{"formula": "ordered Mg0.5Zn0.5Se0.5S0.5", "sg": "P3m1", "xc": "hybrid DFT (HSE06)", "calculated band gap [eV]": 3.09}